Y6BeI12 (R-3) by HSE06 -> wavenumber of the most intense infrared band calculated with HSE06 457 1/cm, HSE06 integrated intensity of the strongest infrared band 3479 km/mol per formula unit, volume-normalized sum of all IR mode intensities calculated with HSE06 9.49 km/mol per Å³, HSE06 IR intensity ratio I_max/ΣI 49 %, HSE06 maximum zone-center phonon frequency without the non-analytical term correction 473 1/cm
Mo3SeS5 (Pna21) by HSE06+D3 -> wavenumber of the most intense infrared band calculated with HSE06 406 1/cm, HSE06 integrated intensity of the strongest infrared band 69 km/mol per formula unit, volume-normalized sum of all IR mode intensities calculated with HSE06 1.60 km/mol per Å³, HSE06 IR intensity ratio I_max/ΣI 28 %, HSE06 maximum zone-center phonon frequency without the non-analytical term correction 494 1/cm
GaSbS (Pnma) by HSE06 (remark: with a line 91% as strong at 259 cm⁻¹) -> wavenumber of the most intense infrared band calculated with HSE06 325 1/cm
SnS (Pnma) by HSE06+D3 (remark: with a line 89% as strong at 186 cm⁻¹) -> wavenumber of the most intense infrared band calculated with HSE06 161 1/cm